Simulation summary

RPBE on r²SCAN+rVV10 geometries run on lone V atom on a substrate-free pristine 1H-MoSe2 single layer (remark: the same calculation in r2SCAN+rVV10 missed its lab check; the top is a crossing of two electronic states) finished: energy relative to the free atom (at the transition state for passing through) = -0.53 eV
hybrid DFT (HSE06) run on C on S's site in free-standing monolayer 1T-ZrS2 (remark: the same atoms are lower as another defect; a lower bound, as the guest's own compounds aren't counted; not checked against measurements) finished: formation energy when neutral (Zr-rich, with C from graphite) = 2.45 eV, formation energy when neutral (S-rich, with C from graphite) = 5.10 eV
RPBE-D3//r²SCAN+rVV10 run on acetylacetone (enol) adsorbed on amorphous SiO2 with 2.1 OSiMe3 and 2.1 OH per nm², coverage 0.69 per nm², reacted: C6H11O2 (with CH3 from the surface, on Si) (remark: not checked against measurements; one small patch, and a learned potential made the glass; the surface is metastable, as it has a lower form; other products may be lower) finished: reactive adsorption energy from the gas (negative if exothermic) = -0.80 eV
r²SCAN+rVV10 run on polar orthorhombic Hf0.5Zr0.5O2 whose cation sites are 6.25% La and 3.12% Ti, with 1.56% of the O sites vacant to compensate, cell and ions relaxed to zero stress, single Zr15Hf14La2TiO63 SQS cell, single-domain state, 1 along the long axis, 3 along P measured from the fluorite phase finished: clamped-ion piezoelectric constant e33 = 0.60 C/m², internal-strain part of the piezoelectric constant e33 = -2.23 C/m², clamped-ion elastic constant C33 = 422 GPa
PBE0-D3(BJ)//ωB97X-D3(BJ) run on gaseous TeF4, name: tellurium tetrafluoride (remark: not checked against measurements) finished: vertical ionization energy = 12.57 eV, adiabatic ionization energy = 12.06 eV, vertical electron affinity = 0.91 eV, anion vertical detachment energy = 4.19 eV
DFT (r2SCAN) run on Ho-doped polar orthorhombic Hf0.5Zr0.5O2 (Pca2₁) with Ho on 6.25% of cation sites and charge-compensating vacancies on 1.56% of O sites, zero external stress, random alloy modelled by one Hf15Zr15Ho2O63 SQS (remark: not checked against measurements) finished: mean optical permittivity = 4.80
HSE06 ΔSCF run on SiO2 on (001) silicon, Si atom (bonded to 3 O at 1.62 to 1.63 Å and 1 Si at 2.48 Å; 1.2 Å from the defect's centre; 4.9 Å into the amorphous SiO2 from the interface) at an O vacancy (charge 0; 3.9 Å into the amorphous SiO2 from the interface) in a stack (remark: atoms' shifts narrowly missed their lab check; one small model of the interface; the frozen core made Si's shifts 12% too large in test molecules) finished: core-level Si 2p binding-energy shift (relative to the same atom without the defect) = -0.59 eV
DFT (r2SCAN) run on substitutional F at the O site in a-InGaZnO with In:Ga:Zn = 4:2:3, where the host O had bonds of 1.80 Å to Ga, 1.89 Å to Zn and 2.14 Å to In (remark: a learned potential made the glass; not checked against measurements; one site in one model; the ion has left its site, so it's more like an interstitial near a neutral vacancy) finished: transition level below conduction band (+1/-1) = -0.80 eV
a collision-limit estimate on ωB97M(2)//PBE0-D3(BJ) run on the gas-phase reaction RuCp(allyl)(CO) → RuCp(allyl) + CO (remark: not checked against measurements) finished: log10 of an upper bound on the high-pressure rate constant in s⁻¹ (200 °C) = -5.2, log10 of an upper bound on the high-pressure rate constant in s⁻¹ (300 °C) = -1.1, log10 of an upper bound on the high-pressure rate constant in s⁻¹ (400 °C) = 1.8
DFT (r2SCAN) run on non-crystalline In-Zn oxide of metal composition In:Zn = 1:5, O atom (bonded to 1 In and 3 Zn; 3.12 Å from the defect) (the lower in shift of 2 such) at an O vacancy (charge 0; the missing O was bonded to 3 In; nearest metals In at 1.8 Å, In at 1.9 Å, In at 2.3 Å, Zn at 3.1 Å and Zn at 3.2 Å) (remark: not checked against measurements; a learned potential made the glass; with the core hole its sign may differ) finished: initial-state O 1s binding-energy shift (relative to its element's mean in the defect-free film) = -0.24 eV, initial-state O 1s binding-energy shift (relative to the same atom without the defect) = -0.01 eV
LC-ωPBE-D3(BJ)/SMD//B3LYP-D4 run on breaking of the Si-N bond by F⁻(aq) in silicon nitride modeled as the cluster Si(NHSiH3)2(NH2)-NH2, microsolvated by 3 extra waters, 1 mol/L etchant, associative route (remark: this method missed its lab check; the change with temperature is unreliable; ωB97M-V's Si-N barriers are far below those from measured etch rates) finished: log10 of the Eyring rate per bond in s⁻¹ (80 °C, 1 mol/L of etchant) = 0.9
r²SCAN with HSE06 band edges run on ScAl7N8 [Cm], W on Sc's site, an ordered alloy (remark: spin-orbit coupling matters here, and is left out; less sure for a partly filled d or f shell; the host's gap may be too narrow) finished: transition level above valence band (+2/+1) = 2.61 eV, transition level below conduction band (+2/+1) = 2.73 eV, transition level above valence band (+1/0) = 4.19 eV, transition level below conduction band (+1/0) = 1.15 eV
r²SCAN+rVV10 run on wurtzite GaN with 12.5% Be and 12.5% Hf on the cation sublattice, zero external stress, random alloy modelled by one Ga36Be6Hf6N48 SQS finished: density = 6.605 g/cm³, effective polar phonon frequency (perpendicular to c) = 538 cm-1, effective polar phonon frequency (along c) = 460 cm-1
r²SCAN+rVV10 run on wurtzite GaN with 16.7% Be and 16.7% Sn on the cation sublattice, stress-free, single Ga32Be8Sn8N48 special quasirandom structure, lowest-barrier path found without constraints for polarization reversal in 48 formula units (remark: not checked against measurements) finished: switching barrier = 100.6 meV per formula unit
ωB97M-V//PBE0-D3(BJ) run on gaseous NI finished: ground-state spin multiplicity = 3
HSE06 on r²SCAN geometries run on amorphous indium gallium zinc oxide with an atomic ratio of In:Ga:Zn = 1:1:2, In atom (bonded to 4 O and 1 H; to 4 O without the defect; 1.97 Å from the defect) at interstitial H (charge -1; as H on metal; nearest metals Zn at 1.7 Å, In at 2.0 Å, Zn at 2.5 Å, Ga at 3.1 Å and Zn at 3.1 Å) (remark: such values missed their lab check, which had only other elements; a learned potential made the glass; usually not the lowest form at this charge; the sign means little, as η is near 1) finished: quadrupole coupling C_Q of ¹¹⁵In = 217 MHz
optB88-vdW//rev-vdW-DF2 run on C2H2 adsorbed on the W(110) surface (remark: the same calculation in rev-vdW-DF2 missed its lab check) finished: adsorption energy (negative if bound) = -4.32 eV, formation energy (against CH4(g) and H2(g)) = 0.11 eV
binary-encounter-Bethe (BEB) theory on Hartree-Fock orbitals with an ωB97M-V threshold run on gaseous AsO2(OH), name: hydroxodioxoarsenic (remark: not checked against measurements) finished: electron-impact ionization rate coefficient (Maxwellian electrons, kT = 2 eV) = 4.1e-17 m³/s, electron-impact ionization rate coefficient (Maxwellian electrons, kT = 3 eV) = 5.2e-16 m³/s, electron-impact ionization rate coefficient (Maxwellian electrons, kT = 5 eV) = 4.9e-15 m³/s, electron-impact ionization rate coefficient (Maxwellian electrons, kT = 10 eV) = 3.4e-14 m³/s
PBEsol on r²SCAN geometries run on additional ruthenium atom in an a-C:H matrix with 36 atomic percent hydrogen, charge 0 e, most stable site in each amorphous cell, cell-averaged (remark: not checked against measurements; the glass is a bond-switching model; the glass settled further in some cells) finished: solution energy (against bulk Ru) = 2.63 eV, solution energy (against a free Ru atom) = -5.14 eV
r²SCAN+rVV10 run on HfO2(-111) (monoclinic, clean surface), band of the antisymmetric deformation of CH3 bonded to N (mixed with the umbrella of CH3 bonded to N; the higher in wavenumber of 2 such; 2 modes per cell) at the reacting site after the step SiMe3(NMe2) → SiMe3* + NMe2*, cell area 1.3 nm² (remark: such values missed their lab check in r2SCAN+rVV10; the product may have lower forms) finished: harmonic wavenumber of the band's lowest mode = 1509 cm-1, harmonic wavenumber of the band's highest mode = 1538 cm-1, harmonic wavenumber (as seen by a field normal to the surface) = 1529 cm-1, harmonic wavenumber (as seen by a field parallel to the surface) = 1524 cm-1
r²SCAN+rVV10 run on wurtzite GaN with 8.33% Lu on the cation sublattice, (0001) film, 0% biaxial strain, one Ga44Lu4N48 SQS (remark: not checked against measurements) finished: electromechanical coupling kt² = 3.1 %
RPBE on r²SCAN geometries run on Al substituted at the Ru position in non-crystalline Ru50Zr50, site average (remark: not checked against measurements; a learned potential made the glass; sites were chosen for an easy hop of the host's atom) finished: barrier to hop into a neighbouring Ru vacancy = 1.20 eV
PBEsol + transition-state theory with r²SCAN vibrations run on titanium disilicide [Cmcm], Ti-rich by 0.2 at.% (remark: the same calculation in r2SCAN missed its lab check on diffusion in compounds; leaves out a mechanism that could be faster; a lower path may exist) finished: Arrhenius activation energy at 300 °C of the net-transport (not tracer) diffusivity of Si (along c) = 0.57 eV, log10 of the net-transport (not tracer) diffusivity of Si in cm²/s at 100 °C (along c) = -11.6, log10 of the net-transport (not tracer) diffusivity of Si in cm²/s at 300 °C (along c) = -9.0, log10 of the net-transport (not tracer) diffusivity of Si in cm²/s at 400 °C (along c) = -8.2
LDA on r²SCAN+rVV10 geometries run on (001)-cut slab of θ-Al2O3 (C2/m) with 6 cationic layers and vacuum on both sides, 11.8 × 2.9 × 5.6 Å cell setting, 2×1 lateral supercell, uptake of 1 H2O per 34 Å² of each surface (remark: not checked against measurements) finished: energy relative to the bulk α (corundum, R-3c) phase and free H2O at 0 K = 248.3 meV per cation, energy of the crystal that it was cut from relative to the bulk α (corundum, R-3c) phase = 127.8 meV per cation